First-principles data

GGA-PBEsol run on tetragonal W2RuB2 (P4/mbm), neutral Ru antisite on the W site (Ru_{W}), 30-atom cell finished: density of states within about 0.4 eV of the Fermi level = 0.525 states/eV per atom
HSE run on monoclinic PtCu3 (C2/m) finished: density of states within about 0.4 eV of the Fermi level = 0.199 states/eV per atom
N12 run on CaMnRhP2 (I-4m2), neutral Rh vacancy, 25-atom cell finished: density of states within about 0.4 eV of the Fermi level = 0.619 states/eV per atom
optPBE-vdW run on Y2Rh3Cu (R-3m), Au substituting for Cu, 1 in 4 finished: density of states within about 0.4 eV of the Fermi level = 0.750 states/eV per atom